crystal  symmetry  system  functional  frequency at 50% cumulative lattice thermal conductivity for 100 nm grains [cm-1]  frequency at 90% cumulative lattice thermal conductivity for 100 nm grains [cm-1]
AlPtLaO6  P312  300 K  r²SCAN  67  201
B2AsP  P-4m2  300 K  r²SCAN  201  337